First-principles data

formula & symmetry & case & functional & remark & result \\
\hline
SnIrBr$_{5}$ & P2$_{1}$/c & no spin & r2SCAN meta-GGA & - & mass density 4.85 g cm⁻³ \\
Hf$_{15}$ReC$_{16}$ & Im$\bar{3}$m & - & r2SCAN meta-GGA & - & compression modulus 251 GPa \\
yttrium fluoride & P$\bar{3}$c1 & - & r2SCAN meta-GGA & - & self-trapping energy of the hole polaron 1.52 eV; ε$_{STH}$ − ε$_{VBM}$ 4.42 eV \\
Sr4ON & P2/m & (10-2) surface & r2SCAN meta-GGA & - & surface energy 0.51 J m-2 \\
AgCuAl$_{2}$Te$_{4}$ & I$\bar{4}$ & - & r2SCAN meta-GGA & - & volume per atom 29.0 Å³ per atom \\
Sc$_{3}$Cu$_{5}$ & P4/mmm & (1 1 0) facet & r2SCAN meta-GGA & - & work function φ 3.86 eV \\
ThAg$_{2}$As$_{2}$ & P$\bar{3}$m1 & - & r2SCAN meta-GGA & - & formation energy -0.71 eV/atom \\
TaV$_{2}$Sn$_{2}$C$_{2}$ & R$\bar{3}$m & - & GGA-PBEsol & - & magnetic moment 0.00 μ_B/atom \\
Zn$_{3}$BeO$_{4}$ & Pmn2$_{1}$ & - & HSE06 hybrid DFT & - & calculated minimum direct band gap 3.50 eV \\
MgBe$_{7}$Si$_{8}$N$_{16}$ & P1 & - & a calculation of effective masses (r2SCAN on HSE06's structure, without spin-orbit coupling) & - & energy of the lowest opposite-spin conduction state above the conduction band minimum 0.00 eV; energy separation to the next conduction band at the CBM 0.56 eV; smallest energy separation to the next band among states near the valence band maximum 0.09 eV; hole effective mass in the lightest direction 0.96 m_e; hole effective mass in the heaviest direction 34.09 m_e; depth of the highest opposite-spin valence state below the valence band maximum 0.00 eV \\
YRhTe & F$\bar{4}$3m & (1 1 0) facet & r2SCAN meta-GGA & on (110), next to Rh and Y & final-state energy for H$_{2}$ dissociation onto adjacent sites (r2SCAN) -1.11 eV \\
Ti$_{4}$GaN$_{2}$ & Cmcm & (1 3 0) facet & r2SCAN meta-GGA & - & surface energy 1.82 J m-2 \\